First-principles data

Calculations on CoGeNd (space group P4/nmm, tetragonal) with r2SCAN+rVV10 (remark: 4f moments left out) yield a magnetization M of 0.00 μB per atom. With r2SCAN+U, we obtain for K3MoO5 (space group P-3m1) a magnetization M of 0.00 μB per atom. Calculations on BaO3Ti (space group P6_3/mmc, hexagonal) with r2SCAN yield a magnetization M of 0.00 μB per atom. Calculations on BrMo3S3 (space group R-3, rhombohedral) with r2SCAN yield a magnetization M of 0.00 μB per atom. Calculations on CuMgInTe3 (space group Cm) with r2SCAN+rVV10 yield a magnetization M of 0.00 μB per atom. Calculations on C3HfSc3 (space group I4_132, cubic) with r2SCAN+rVV10 (remark: the magnetic order is undecided) yield a magnetization M of 0.14 μB per atom. With HSE06+D3, we obtain for α-GaHO2 (space group Pnma, orthorhombic) a magnetization M of 0.00 μB per atom. With r2SCAN, we obtain for As4BeSi3Ta4 (space group P-4m2, tetragonal) a magnetization M of 0.00 μB per atom. Calculations on Cs2LaNO11Th5 (space group P-3m1, trigonal) with HSE06 yield a magnetization M of 0.00 μB per atom. Calculations on O6ScY3 (space group R-3, rhombohedral) with PBE0 yield a magnetization M of 0.00 μB per atom. Calculations on NdTaO4 (space group P21/c) with PBE0 (remark: 4f moments left out) yield a magnetization M of 0.00 μB per atom. With r2SCAN+U, we obtain for MnNi31O32 (space group Immm, orthorhombic) a magnetization M of 0.05 μB per atom.